First-principles data

AM05 run on Ag₄Pd₂Ca [I4/mmm] (remark: doubtful: it includes the strain energy of another functional's geometry) finished: E_form = -0.20 eV atom⁻¹
LDA run on Rb₂SeCl₄I₂ [I4/m] (remark: doubtful: it includes the strain energy of another functional's geometry) finished: E_form = -1.21 eV atom⁻¹